Relaxed structures from a DFT study of Al on Cd's site at the Te core of the 30° Shockley partial in CdTe (F-43m)

They can include metastable forms and reference structures, such as a clean host or a free molecule. Learned potentials proposed many of the starting structures, and made any amorphous part.

The defect in the dipole's cell (AlCd287Te288, charge +2, net moment 1 μB), relaxed in r2SCAN:
576
Lattice="24.8616 -22.7179 1.0841 23.4425 22.7179 -1.3517 0 0 18.5481" pbc="T T T"
Cd 33.191 11.88 -0.665
Te 30.533 10.895 -0.552
Cd 17.089 11.765 -0.555
Te 17.128 14.625 -0.551
Te 27.889 7.09 -0.457
Cd 22.475 7.988 -0.452
Cd 30.545 8.065 -0.531
Te 22.474 10.834 -0.49
Cd 25.149 11.794 -0.49
Te 25.177 14.636 -0.462
Cd 19.82 15.56 -0.471
Cd 27.85 15.605 -0.504
Cd 27.957 4.259 -0.363
Te 19.892 18.411 -0.385
Te 27.912 18.441 -0.414
Cd 22.587 19.377 -0.362
Cd 25.522 0.471 -0.153
Te 30.857 -0.511 -0.142
Cd 17.479 0.339 -0.106
Cd 33.472 0.51 -0.143
Cd 31.092 -3.35 0.099
Te 36.621 -4.204 0.199
Cd 36.601 -7.088 0.318
Al 15.074 -3.377 0.348
Te 17.79 -8.064 0.356
Cd 12.46 -7.115 0.595
Cd 39.334 -3.384 0.607
Te 9.773 -8.01 0.732
Te 12.573 -4.263 0.651
Cd 7.136 -3.285 0.855
Te 39.597 -0.505 0.916
Te 47.615 -0.496 0.881
Cd 44.962 0.467 0.93
Te 7.229 -0.454 1.005
Cd 4.589 0.508 1.098
Te 4.872 3.336 1.326
Cd 7.58 4.271 1.338
Cd 39.955 4.368 1.325
Te 7.653 7.115 1.441
Te 39.931 7.172 1.409
Cd 10.365 7.996 1.547
Cd 37.23 0.751 1.565
Te 13.137 3.144 1.577
Te 37.252 3.508 1.637
Cd 34.533 8.118 1.626
Te 34.53 10.934 1.644
Cd 13.07 11.798 1.633
Te 15.764 7.031 1.721
Cd 15.784 4.177 1.768
Te 31.895 7.112 1.785
Cd 18.445 7.981 1.812
Te 18.447 10.833 1.768
Te 26.508 10.867 1.827
Cd 21.129 11.779 1.825
Cd 29.176 11.829 1.77
Te 21.165 14.627 1.846
Te 29.195 14.663 1.803
Te 21.261 3.304 1.925
Cd 31.929 4.289 1.867
Te 23.857 7.081 1.871
Cd 26.527 8.031 1.858
Cd 23.847 15.585 1.86
Te 23.92 18.428 1.948
Cd 26.602 19.404 1.917
Cd 13.577 0.304 1.956
Te 29.301 3.29 1.964
Cd 23.933 4.247 1.961
Te 18.889 -0.477 2.223
Te 26.856 -0.491 2.184
Te 34.859 -0.503 2.187
Cd 21.537 0.488 2.161
Cd 29.51 0.464 2.166
Cd 24.407 -18.446 2.448
Te 24.368 -4.257 2.379
Te 32.488 -4.265 2.433
Cd 19.035 -3.287 2.408
Cd 27.045 -3.325 2.367
Te 21.722 -19.419 2.519
Te 24.475 -15.609 2.533
Cd 27.162 -14.659 2.506
Te 27.178 -11.816 2.524
Cd 29.865 -10.884 2.54
Te 21.789 -8.033 2.548
Te 29.849 -8.035 2.49
Cd 24.465 -7.093 2.482
Cd 32.538 -7.127 2.545
Te 16.34 -4.268 2.512
Cd 35.18 -3.372 2.48
Cd 19.177 -14.625 2.629
Te 35.247 -11.86 2.616
Cd 21.83 -10.867 2.571
Cd 16.415 -7.137 2.648
Te 19.148 -11.801 2.68
Te 37.948 -8.049 2.65
Cd 13.773 -10.888 2.843
Cd 40.647 -7.153 2.848
Te 13.759 -8.063 2.909
Te 40.704 -4.286 2.925
Cd 43.421 -3.366 3.018
Cd 11.171 -3.272 3.035
Cd 8.419 -7.087 3.06
Te 8.501 -4.26 3.128
Te 43.604 -0.516 3.233
Cd 40.989 0.511 3.242
Te 11.175 -0.47 3.279
Cd 8.55 0.556 3.294
Te 3.325 -0.474 3.443
Cd 0.661 0.477 3.476
Te 41.189 3.316 3.629
Te 8.959 3.349 3.654
Cd 38.59 8.106 3.739
Cd 11.724 4.184 3.818
Te 11.709 7.041 3.876
Te 35.902 7.209 3.934
Cd 35.854 4.411 3.968
Cd 14.4 7.971 4.028
Te 14.411 10.836 3.964
Cd 33.172 11.847 3.975
Te 17.222 3.302 4.127
Te 19.821 7.083 4.147
Cd 30.535 8.049 4.107
Te 22.486 10.859 4.147
Te 30.513 10.877 4.085
Cd 17.097 11.77 4.082
Cd 25.163 11.81 4.147
Te 17.131 14.629 4.085
Cd 27.866 15.617 4.129
Te 33.281 3.318 4.191
Cd 19.898 4.246 4.233
Te 27.878 7.081 4.178
Cd 22.501 8.018 4.187
Te 25.19 14.65 4.174
Cd 19.824 15.56 4.166
Te 27.951 18.455 4.214
Te 25.288 3.293 4.294
Cd 27.945 4.25 4.274
Te 19.894 18.411 4.25
Cd 22.589 19.373 4.272
Te 14.944 -0.507 4.448
Te 22.842 -0.481 4.506
Te 30.863 -0.509 4.5
Cd 17.554 0.51 4.529
Cd 25.504 0.466 4.494
Cd 33.477 0.511 4.496
Cd 28.417 -18.444 4.742
Te 20.322 -4.256 4.749
Te 28.411 -4.263 4.696
Cd 22.997 -3.312 4.683
Cd 31.094 -3.348 4.737
Te 25.726 -19.405 4.761
Cd 20.433 -18.436 4.846
Te 28.496 -15.602 4.823
Cd 25.836 -10.875 4.842
Te 25.806 -8.035 4.805
Cd 28.487 -7.107 4.802
Te 36.619 -4.208 4.835
Te 20.472 -15.606 4.941
Cd 23.154 -14.653 4.856
Cd 31.191 -14.67 4.853
Te 23.155 -11.816 4.889
Te 31.216 -11.82 4.861
Cd 33.915 -10.915 4.938
Te 33.916 -8.047 4.872
Cd 20.435 -7.089 4.86
Cd 15.019 -3.268 4.924
Cd 17.796 -10.844 4.994
Te 17.754 -8.011 4.985
Cd 36.599 -7.093 4.953
Te 15.125 -11.794 5.154
Cd 12.411 -7.15 5.249
Cd 39.332 -3.385 5.243
Te 12.426 -4.331 5.316
Te 9.732 -8.048 5.373
Cd 7.192 -3.294 5.468
Te 47.604 -0.5 5.506
Te 39.596 -0.506 5.553
Cd 44.953 0.47 5.561
Te 7.384 -0.458 5.691
Cd 12.54 0.386 5.674
Cd 4.703 0.488 5.761
Te 4.913 3.324 5.964
Cd 7.623 4.253 5.988
Cd 39.954 4.372 5.962
Te 39.929 7.176 6.045
Te 7.673 7.098 6.089
Cd 37.232 0.754 6.203
Te 13.037 3.196 6.157
Cd 10.392 7.96 6.221
Te 37.251 3.51 6.274
Cd 34.531 8.111 6.264
Te 34.529 10.926 6.281
Cd 13.068 11.8 6.271
Cd 15.744 4.125 6.396
Te 15.739 6.999 6.362
Te 31.892 7.106 6.421
Te 18.44 10.823 6.407
Cd 29.17 11.824 6.409
Te 29.183 14.658 6.444
Cd 31.926 4.284 6.503
Te 23.855 7.076 6.511
Cd 18.418 7.967 6.454
Cd 26.526 8.026 6.497
Te 26.502 10.862 6.465
Cd 21.122 11.772 6.464
Te 21.162 14.622 6.483
Cd 23.845 15.58 6.496
Cd 26.609 19.393 6.541
Te 21.256 3.3 6.574
Te 29.297 3.286 6.599
Cd 23.93 4.24 6.605
Te 23.923 18.423 6.579
Te 26.851 -0.495 6.823
Te 34.863 -0.504 6.826
Cd 21.49 0.478 6.812
Cd 29.505 0.46 6.805
Te 18.829 -0.488 6.861
Te 24.356 -4.257 7.008
Cd 27.034 -3.329 7.002
Cd 24.407 -18.446 7.083
Cd 27.158 -14.656 7.138
Te 29.849 -8.035 7.126
Cd 24.451 -7.093 7.118
Te 32.488 -4.264 7.07
Cd 35.182 -3.373 7.117
Cd 18.987 -3.318 7.08
Te 21.722 -19.418 7.156
Te 24.473 -15.609 7.168
Te 27.177 -11.814 7.161
Cd 21.821 -10.857 7.207
Cd 29.863 -10.883 7.172
Te 21.772 -8.024 7.181
Cd 32.538 -7.125 7.176
Cd 19.172 -14.609 7.263
Te 35.254 -11.886 7.263
Te 19.137 -11.785 7.306
Te 37.949 -8.048 7.287
Cd 16.406 -7.079 7.315
Te 16.331 -4.257 7.251
Cd 13.768 -10.879 7.485
Cd 40.648 -7.152 7.484
Te 13.754 -8.061 7.554
Te 40.706 -4.286 7.56
Cd 8.409 -7.094 7.706
Cd 43.422 -3.366 7.654
Cd 11.139 -3.327 7.658
Te 8.461 -4.265 7.795
Te 43.603 -0.517 7.868
Cd 40.99 0.511 7.877
Te 11.426 -0.551 8.042
Te 3.309 -0.482 8.037
Cd 8.721 0.491 8.045
Cd 0.649 0.48 8.09
Te 8.98 3.306 8.319
Te 41.189 3.317 8.264
Cd 38.586 8.103 8.377
Cd 11.747 4.07 8.527
Te 11.724 6.963 8.545
Cd 35.851 4.407 8.606
Te 35.898 7.204 8.573
Te 14.408 10.834 8.601
Cd 33.165 11.833 8.609
Cd 14.39 7.97 8.667
Cd 30.532 8.041 8.744
Te 30.505 10.868 8.723
Cd 17.094 11.771 8.719
Te 17.131 14.63 8.722
Te 17.152 3.275 8.773
Te 33.278 3.314 8.829
Te 19.802 7.053 8.78
Te 27.874 7.076 8.817
Cd 22.483 7.997 8.822
Te 22.475 10.84 8.785
Cd 25.151 11.795 8.785
Te 25.175 14.636 8.812
Cd 19.824 15.562 8.801
Cd 27.849 15.6 8.771
Te 25.288 3.29 8.934
Cd 19.846 4.209 8.868
Cd 27.946 4.245 8.911
Te 19.898 18.413 8.885
Te 27.912 18.438 8.859
Cd 22.596 19.375 8.905
Te 14.666 -0.586 9.102
Te 22.832 -0.487 9.134
Te 30.861 -0.514 9.136
Cd 17.353 0.461 9.092
Cd 25.495 0.464 9.128
Cd 33.475 0.508 9.133
Te 28.404 -4.266 9.332
Cd 23.01 -3.318 9.326
Te 25.731 -19.405 9.391
Cd 28.424 -18.446 9.363
Te 28.494 -15.605 9.45
Te 25.801 -8.034 9.439
Cd 28.484 -7.11 9.438
Te 20.339 -4.254 9.403
Cd 31.088 -3.354 9.375
Cd 20.431 -18.429 9.481
Cd 31.184 -14.663 9.478
Cd 23.152 -14.65 9.491
Te 23.15 -11.813 9.522
Te 31.216 -11.815 9.492
Cd 25.833 -10.875 9.478
Te 33.916 -8.037 9.504
Cd 20.423 -7.086 9.503
Te 36.622 -4.208 9.472
Te 20.468 -15.598 9.573
Cd 17.794 -10.851 9.635
Cd 33.913 -10.9 9.56
Te 17.75 -8.023 9.63
Cd 36.603 -7.092 9.591
Cd 14.982 -3.334 9.633
Te 15.121 -11.798 9.792
Cd 12.392 -7.154 9.888
Cd 39.334 -3.385 9.88
Te 9.717 -8.066 10.014
Te 12.363 -4.344 9.997
Cd 7.145 -3.314 10.137
Te 47.61 -0.498 10.133
Te 39.596 -0.506 10.189
Cd 44.958 0.469 10.193
Te 7.29 -0.474 10.287
Cd 4.631 0.502 10.358
Te 4.892 3.329 10.598
Cd 7.599 4.263 10.625
Cd 39.953 4.368 10.598
Te 7.662 7.109 10.71
Te 39.929 7.173 10.681
Cd 37.231 0.752 10.84
Cd 10.372 7.999 10.819
Te 13.122 3.187 10.914
Te 37.251 3.508 10.911
Cd 34.53 8.108 10.903
Te 34.525 10.922 10.919
Cd 13.073 11.798 10.912
Te 15.764 7.06 11.007
Te 18.448 10.842 11.045
Cd 29.162 11.814 11.048
Cd 15.768 4.212 11.076
Cd 31.925 4.281 11.141
Te 23.845 7.066 11.147
Te 31.891 7.103 11.059
Cd 18.45 7.992 11.094
Cd 26.516 8.017 11.133
Te 26.495 10.853 11.103
Cd 21.131 11.782 11.101
Te 21.163 14.629 11.121
Te 29.171 14.646 11.085
Cd 23.846 15.584 11.136
Te 21.239 3.292 11.203
Te 29.296 3.284 11.238
Cd 23.916 4.229 11.238
Te 23.918 18.427 11.221
Cd 26.602 19.401 11.194
Te 18.749 -0.487 11.424
Cd 21.425 0.464 11.406
Cd 29.504 0.458 11.439
Te 26.849 -0.499 11.452
Te 34.862 -0.505 11.463
Cd 13.612 0.377 11.492
Cd 27.032 -3.332 11.642
Cd 24.41 -18.447 11.715
Te 24.353 -4.258 11.658
Te 32.49 -4.269 11.705
Cd 18.98 -3.307 11.711
Te 21.724 -19.419 11.786
Te 24.476 -15.61 11.8
Cd 27.162 -14.66 11.772
Te 27.179 -11.818 11.792
Cd 21.82 -10.86 11.844
Cd 29.866 -10.886 11.808
Te 21.773 -8.027 11.817
Te 29.851 -8.037 11.76
Cd 24.452 -7.094 11.755
Cd 32.54 -7.13 11.816
Cd 35.182 -3.374 11.753
Cd 19.171 -14.61 11.901
Te 35.25 -11.859 11.888
Te 19.136 -11.786 11.948
Te 37.95 -8.048 11.925
Te 16.335 -4.274 11.949
Cd 16.402 -7.099 11.957
Cd 13.765 -10.886 12.123
Cd 40.649 -7.152 12.123
Te 13.749 -8.067 12.189
Te 40.707 -4.285 12.197
Cd 8.395 -7.107 12.342
Cd 43.424 -3.366 12.289
Cd 11.091 -3.297 12.337
Te 8.43 -4.283 12.448
Te 43.605 -0.516 12.5
Cd 40.99 0.509 12.513
Te 11.156 -0.493 12.642
Cd 8.553 0.559 12.616
Te 3.304 -0.475 12.674
Cd 0.645 0.477 12.727
Te 41.189 3.314 12.9
Te 8.947 3.356 12.952
Cd 38.59 8.097 13.014
Cd 11.7 4.226 13.138
Cd 35.854 4.407 13.244
Te 11.7 7.073 13.166
Te 35.9 7.205 13.212
Te 14.411 10.84 13.247
Cd 33.169 11.844 13.245
Cd 14.4 7.974 13.325
Te 17.212 3.298 13.413
Te 19.817 7.078 13.426
Cd 30.53 8.044 13.38
Te 22.481 10.852 13.424
Te 30.511 10.872 13.36
Cd 17.097 11.772 13.362
Cd 25.157 11.802 13.425
Te 17.13 14.63 13.361
Cd 19.823 15.561 13.441
Cd 27.851 15.608 13.413
Te 33.28 3.316 13.466
Cd 19.888 4.241 13.517
Cd 27.939 4.243 13.547
Te 27.873 7.075 13.453
Cd 22.497 8.012 13.464
Te 25.178 14.642 13.453
Te 19.891 18.411 13.524
Te 27.917 18.443 13.506
Cd 22.585 19.375 13.544
Te 25.281 3.287 13.568
Te 22.81 -0.488 13.73
Cd 25.477 0.458 13.746
Te 30.863 -0.512 13.771
Cd 17.539 0.5 13.797
Cd 33.476 0.51 13.77
Te 14.906 -0.464 13.931
Te 25.723 -19.406 14.028
Cd 28.415 -18.443 14.007
Te 20.305 -4.257 14.05
Te 28.412 -4.266 13.965
Cd 31.095 -3.351 14.008
Cd 22.982 -3.315 13.966
Cd 20.433 -18.438 14.113
Te 28.496 -15.601 14.087
Cd 23.155 -14.655 14.124
Cd 31.191 -14.668 14.119
Te 31.216 -11.818 14.13
Cd 25.838 -10.878 14.111
Te 25.807 -8.037 14.071
Te 33.917 -8.045 14.144
Cd 20.43 -7.089 14.137
Cd 28.488 -7.11 14.072
Te 36.622 -4.207 14.109
Te 20.472 -15.607 14.204
Te 23.156 -11.819 14.154
Cd 33.916 -10.913 14.209
Cd 36.6 -7.092 14.227
Cd 17.795 -10.85 14.278
Te 17.752 -8.019 14.281
Cd 14.978 -3.255 14.254
Te 15.125 -11.804 14.426
Cd 12.4 -7.126 14.509
Cd 39.335 -3.385 14.517
Te 9.729 -8.052 14.649
Te 12.389 -4.308 14.632
Cd 7.152 -3.297 14.791
Te 39.601 -0.506 14.828
Te 47.602 -0.498 14.77
Cd 44.951 0.469 14.83
Te 7.257 -0.462 14.926
Cd 4.613 0.503 15.017
Cd 12.404 0.354 15.128
Te 4.883 3.333 15.24
Cd 39.956 4.365 15.236
Cd 7.595 4.267 15.281
Te 39.932 7.17 15.319
Te 13.013 3.19 15.445
Te 7.659 7.113 15.362
Cd 37.235 0.75 15.478
Te 37.252 3.507 15.549
Cd 10.375 7.977 15.511
Cd 34.529 8.111 15.539
Te 15.737 6.969 15.647
Te 34.525 10.927 15.556
Cd 13.065 11.804 15.551
Cd 15.73 4.084 15.701
Te 31.891 7.107 15.696
Cd 18.409 7.954 15.736
Te 18.435 10.812 15.684
Te 26.506 10.862 15.741
Cd 21.116 11.766 15.741
Cd 29.174 11.826 15.685
Te 29.19 14.659 15.722
Te 21.261 3.29 15.848
Cd 31.926 4.285 15.777
Te 23.857 7.075 15.786
Cd 26.527 8.026 15.772
Te 21.155 14.616 15.76
Cd 23.836 15.577 15.774
Cd 26.585 19.397 15.828
Te 29.297 3.287 15.872
Cd 23.93 4.24 15.882
Te 23.904 18.421 15.859
Te 18.874 -0.495 16.109
Te 26.844 -0.494 16.076
Te 34.863 -0.504 16.1
Cd 21.526 0.468 16.067
Cd 29.5 0.461 16.07
Te 24.367 -4.26 16.274
Te 32.489 -4.263 16.343
Cd 27.043 -3.326 16.271
Te 21.719 -19.419 16.425
Cd 24.403 -18.446 16.351
Te 24.474 -15.609 16.437
Cd 27.159 -14.657 16.407
Te 27.178 -11.815 16.43
Cd 29.864 -10.883 16.443
Te 21.786 -8.036 16.445
Te 29.85 -8.034 16.398
Cd 24.462 -7.096 16.388
Cd 32.539 -7.124 16.449
Cd 35.183 -3.373 16.39
Cd 18.982 -3.306 16.384
Cd 19.178 -14.628 16.534
Te 35.249 -11.872 16.542
Cd 21.831 -10.869 16.479
Te 19.149 -11.804 16.576
Te 37.948 -8.044 16.563
Cd 16.408 -7.141 16.621
Te 16.282 -4.285 16.666
Cd 13.767 -10.9 16.754
Te 13.75 -8.076 16.806
Cd 40.648 -7.151 16.761
Te 40.706 -4.284 16.836
Cd 43.423 -3.364 16.929
Cd 11.114 -3.176 16.92
Cd 8.412 -7.083 16.976
Te 8.483 -4.261 17.092
Te 43.611 -0.515 17.146
Cd 8.648 0.443 17.236
Cd 40.995 0.509 17.154
Te 3.274 -0.479 17.319
Cd 0.622 0.481 17.369
Te 11.25 -0.467 17.495
Te 41.191 3.315 17.54
Te 8.924 3.29 17.592
Cd 38.588 8.095 17.65
Cd 11.682 4.063 17.782
Te 11.71 6.96 17.821
Te 35.899 7.204 17.847
Cd 35.853 4.406 17.88
Cd 14.38 7.956 17.938
Te 14.404 10.823 17.875
Te 17.164 3.169 18.048
Te 33.278 3.316 18.102
Cd 19.826 4.177 18.138
Te 19.799 7.028 18.053
Te 25.301 3.297 18.206
Te 14.928 -0.847 18.342
Te 22.865 -0.483 18.4
Cd 28.403 -18.438 18.64
Te 28.408 -4.263 18.604
Cd 23.036 -3.31 18.593
Te 25.713 -19.404 18.666
Te 28.486 -15.597 18.726
Te 25.807 -8.036 18.711
Cd 28.489 -7.108 18.711
Te 20.369 -4.273 18.662
Cd 20.435 -18.437 18.755
Te 20.474 -15.606 18.848
Cd 23.158 -14.656 18.765
Cd 31.176 -14.656 18.756
Te 23.158 -11.819 18.796
Te 31.211 -11.808 18.769
Cd 25.84 -10.877 18.752
Cd 33.907 -10.893 18.841
Te 33.914 -8.031 18.781
Cd 20.458 -7.105 18.773
Cd 17.809 -10.895 18.909
Te 15.125 -11.805 19.062
